DFT results

crystal; system; functional; remark; bonded N–C distance [Å]; bonded N–Ta distance [Å]; bond length between adsorbate N and surface Si [Å]; height h above the top non-H atom of the adsorbate-free slab [Å]
p(2×2) asymmetric-dimer reconstruction of clean Si(100); "N atom (in C12H29N3Ta; bonded to C and Ta, and to Si of the surface) of reacted Ta(NtBu)(NEt2)3 (split into C12H29N3Ta (on Si) and C4H10N (on Si)), at a coverage of 0.42/nm²"; r2SCAN+rVV10; other products may be lower; 1.49; 1.93; 1.82; 1.5